DFT results

Crystal, Case, Functional, Remark, Result
amorphous In-Ga-Zn-O (In:Ga:Zn = 1:2:1), "O atom (bonded to 3 Ga at 1.88 to 1.89 Å), non-defective cell, melt-quench realization 2", HSE06 on r²SCAN geometries, such values missed their lab check; a learned potential made the glass, quadrupole coupling C_Q of ¹⁷O 6.02 MHz
"a-InGaZnO4 (low density, 5.24 g/cc)", "O atom (bonded to 1 In and 2 Ga at 1.84 to 2.11 Å) (the lower in coupling of 2 such), non-defective cell, melt-quench realization 1", r²SCAN, such values missed their lab check; a learned potential made the glass, quadrupole coupling C_Q of ¹⁷O -4.99 MHz; field-gradient asymmetry η 0.70
amorphous In-Ga oxide (In:Ga = 1:1), "O atom (bonded to 3 In and 1 Ga; 3.01 Å from the defect) at interstitial H (charge +1; as a hydroxyl; nearest metals Ga at 2.4 Å, In at 2.6 Å, In at 2.6 Å, In at 2.9 Å and In at 3.2 Å)", HSE06 on r²SCAN geometries, such values missed their lab check; a learned potential made the glass, quadrupole coupling C_Q of ¹⁷O -2.77 MHz
amorphous In-Ga-Zn-O (In:Ga:Zn = 4:2:3), "O atom (bonded to 2 In and 1 Ga; 2.87 Å from the defect) at interstitial H (charge +1; as a hydroxyl; nearest metals Ga at 2.3 Å, Zn at 2.4 Å, Ga at 2.8 Å, In at 3.1 Å and Zn at 3.2 Å)", HSE06 on r²SCAN geometries, such values missed their lab check; a learned potential made the glass, quadrupole coupling C_Q of ¹⁷O 3.48 MHz
amorphous indium gallium oxide with an atomic In:Ga ratio of 3:1, "O atom (bonded to 2 In and 2 Ga at 1.86 to 2.55 Å), non-defective cell, melt-quench realization 2", LAK on r²SCAN geometries, such values missed their lab check; a learned potential made the glass, quadrupole coupling C_Q of ¹⁷O 4.30 MHz
amorphous In-Ga-Zn-O (In:Ga:Zn = 1:3:2), "O atom (bonded to 2 In and 2 Zn at 1.91 to 2.18 Å), non-defective cell, melt-quench realization 4", HSE06 on r²SCAN geometries, such values missed their lab check; a learned potential made the glass, quadrupole coupling C_Q of ¹⁷O 3.62 MHz
amorphous In-Ga-Zn-O (In:Ga:Zn = 3:1:2), "O atom (bonded to 2 Ga and 1 Zn; 3.29 Å from the defect) at an O vacancy (charge 0; the missing O was bonded to 2 In and 1 Ga; nearest metals In at 1.7 Å, In at 2.3 Å, Ga at 2.4 Å, Ga at 3.1 Å and Zn at 3.5 Å)", LAK on r²SCAN geometries, such values missed their lab check; a learned potential made the glass; it may ionize in a larger cell, quadrupole coupling C_Q of ¹⁷O 5.35 MHz
amorphous In2O3, "O atom (bonded to 3 In; 3.03 Å from the defect) at an O vacancy holding one H (charge +1; as H on metal; the missing O was bonded to 3 In; nearest metals In at 1.9 Å, In at 2.0 Å, In at 2.9 Å, In at 3.6 Å and In at 3.7 Å)", LAK on r²SCAN geometries, such values missed their lab check; a learned potential made the glass, quadrupole coupling C_Q of ¹⁷O 4.33 MHz